Calculated properties

With CCSD(T)//PBE0-D3(BJ), we obtain for the gas-phase reaction MoCp2H2 → MoCpH2 + Cp (remark: not checked against measurements; a ground state's spin is unsure) a bond dissociation enthalpy at 298 K of 523.9 kJ/mol.